Formula	Symmetry	Method	Result	experimental value
Hf2ZrO6	I4_1/amd	r2SCAN0	high-frequency dielectric constant 3.58; lowest optical phonon frequency ω_opt(Γ) 30 cm⁻¹; highest phonon frequency at Γ with the non-analytical term correction 801 cm⁻¹	-
BeAl2SiN4	I-4	r²SCAN	high-frequency dielectric constant 4.27; lowest optical phonon frequency ω_opt(Γ) 381 cm⁻¹; highest phonon frequency at Γ with the non-analytical term correction 1000 cm⁻¹; average polar-mode frequency ⟨ω⟩ 668 cm⁻¹	-
pyrite-type ZnS2	-	HSE06	high-frequency dielectric constant 6.87; lowest optical phonon frequency ω_opt(Γ) 76 cm⁻¹; highest phonon frequency at Γ with the non-analytical term correction 526 cm⁻¹	-
body-centered cubic Ag3PO4	-	r²SCAN	high-frequency dielectric constant 4.11; lowest optical phonon frequency ω_opt(Γ) -30 cm⁻¹; highest phonon frequency at Γ with the non-analytical term correction 1007 cm⁻¹	-
Ta3SiO6	R-3	r2SCANh	high-frequency dielectric constant 6.10; lowest optical phonon frequency ω_opt(Γ) 128 cm⁻¹; highest phonon frequency at Γ with the non-analytical term correction 830 cm⁻¹	-
ordered CsTa0.4Nb0.6O2F2	Cm	r²SCAN	high-frequency dielectric constant 3.23; lowest optical phonon frequency ω_opt(Γ) 25 cm⁻¹; highest phonon frequency at Γ with the non-analytical term correction 949 cm⁻¹; average polar-mode frequency ⟨ω⟩ 84 cm⁻¹	-
Be2(BO3)F	R32	r²SCAN	high-frequency dielectric constant 2.21; lowest optical phonon frequency ω_opt(Γ) 144 cm⁻¹; highest phonon frequency at Γ with the non-analytical term correction 1461 cm⁻¹	-
GeNbWO5N	Cc	r2SCANh	high-frequency dielectric constant 6.32; lowest optical phonon frequency ω_opt(Γ) 94 cm⁻¹; highest phonon frequency at Γ with the non-analytical term correction 993 cm⁻¹	-
Li4Al4Ti2Nb4WO25	P1	r²SCAN	high-frequency dielectric constant 4.50; frequency of the lowest-lying optical mode 47 cm⁻¹; highest phonon frequency at Γ with the non-analytical term correction 1033 cm⁻¹; largest principal Born effective charge of Nb 10.20 e; refractive index for light polarised along the slowest principal axis 2.21	-
Mg5WC4	Pmmn	r2SCANh	high-frequency dielectric constant 7.46; lowest optical phonon frequency ω_opt(Γ) 124 cm⁻¹; highest phonon frequency at Γ with the non-analytical term correction 849 cm⁻¹	-
cubic GaN	-	r²SCAN	high-frequency dielectric constant 5.50; lowest optical phonon frequency ω_opt(Γ) 546 cm⁻¹; highest phonon frequency at Γ with the non-analytical term correction 734 cm⁻¹; average polar-mode frequency ⟨ω⟩ 546 cm⁻¹	electronic permittivity 5.35 (zinc blende, single crystal, 300 K)
Lu2W3O12	P-421m	r2SCANh	high-frequency dielectric constant 3.07; lowest optical phonon frequency ω_opt(Γ) 37 cm⁻¹; highest phonon frequency at Γ with the non-analytical term correction 1033 cm⁻¹	-
Zn4Si10O23F2	C2	r²SCAN	high-frequency dielectric constant 2.35; lowest optical phonon frequency ω_opt(Γ) 40 cm⁻¹; highest phonon frequency at Γ with the non-analytical term correction 1241 cm⁻¹	-
MgAu2O4	I4_1/a	B3LYP	high-frequency dielectric constant 6.11; lowest optical phonon frequency ω_opt(Γ) -57 cm⁻¹; highest phonon frequency at Γ with the non-analytical term correction 685 cm⁻¹	-
Gd2W3O12	Pbcn	HSE06, on the structure from r2SCAN	high-frequency dielectric constant 2.59	-
ZnTiMoO6	Pbcn	r2SCANh	high-frequency dielectric constant 5.41; lowest optical phonon frequency ω_opt(Γ) 45 cm⁻¹; highest phonon frequency at Γ with the non-analytical term correction 914 cm⁻¹	-
Hf2TiO6	C2/c	r²SCAN	high-frequency dielectric constant 4.93; lowest optical phonon frequency ω_opt(Γ) 77 cm⁻¹; highest phonon frequency at Γ with the non-analytical term correction 830 cm⁻¹	-
InTaO2F4	P2_1/c	HSE06	high-frequency dielectric constant 2.97; lowest optical phonon frequency ω_opt(Γ) -143 cm⁻¹; highest phonon frequency at Γ with the non-analytical term correction 991 cm⁻¹	-
CdGa18P18S	R3	r2SCANh	high-frequency dielectric constant 8.77; lowest optical phonon frequency ω_opt(Γ) 73 cm⁻¹; highest phonon frequency at Γ with the non-analytical term correction 406 cm⁻¹	-
SrB2O4	Pccn	r²SCAN	high-frequency dielectric constant 2.72; lowest optical phonon frequency ω_opt(Γ) 49 cm⁻¹; highest phonon frequency at Γ with the non-analytical term correction 1429 cm⁻¹	-
Ba2Gd2Cu2Ti2O11	Pmc2_1	HSE06, on the structure from r2SCAN+U	high-frequency dielectric constant 4.85	-
In7AlAs8	F-43m	r²SCAN	high-frequency dielectric constant 11.97	-
Ca4HfTi3Si4O20	P-1	PBE0	high-frequency dielectric constant 3.61; lowest optical phonon frequency ω_opt(Γ) -165 cm⁻¹; highest phonon frequency at Γ with the non-analytical term correction 1041 cm⁻¹	-
Na8Li(CN2)3(N3)3	P4/mmm	r²SCAN	high-frequency dielectric constant 2.61; frequency of the lowest-lying optical mode -35 cm⁻¹; highest phonon frequency at Γ with the non-analytical term correction 2158 cm⁻¹	-
SnTa2MoTeSe2S3	P-1	r²SCAN	high-frequency dielectric constant 14.81; frequency of the lowest-lying optical mode 28 cm⁻¹; highest phonon frequency at Γ with the non-analytical term correction 379 cm⁻¹; mean Born dynamical charge on Mo -3.39 e; refractive index for light polarised along the slowest principal axis 4.07	-
V2Mo2O11	R-3m	r²SCAN	high-frequency dielectric constant 7.39	-
ordered Hg1.5Cd0.5GaSCl3	P-1	HSEsol	high-frequency dielectric constant 4.36; lowest optical phonon frequency ω_opt(Γ) 26 cm⁻¹; highest phonon frequency at Γ with the non-analytical term correction 404 cm⁻¹	-
SiO2	I-42d	r²SCAN	high-frequency dielectric constant 2.15; lowest optical phonon frequency ω_opt(Γ) 142 cm⁻¹; highest phonon frequency at Γ with the non-analytical term correction 1236 cm⁻¹; average polar-mode frequency ⟨ω⟩ 563 cm⁻¹	SiO2 (amorphous): electronic permittivity 2.13
Ba2MnTiO6	Fm-3m	HSE06, on the structure from r2SCAN+U	high-frequency dielectric constant 6.35	-
Te2Se	R3m	HSE06+D3	high-frequency dielectric constant 24.68; lowest optical phonon frequency ω_opt(Γ) 67 cm⁻¹; highest phonon frequency at Γ with the non-analytical term correction 221 cm⁻¹	-
Bi2Ti2O7	Ima2	r2SCANh	high-frequency dielectric constant 5.87; lowest optical phonon frequency ω_opt(Γ) 40 cm⁻¹; highest phonon frequency at Γ with the non-analytical term correction 795 cm⁻¹	-
Sr2ThSi2O8	R-3m	r²SCAN	high-frequency dielectric constant 3.54	-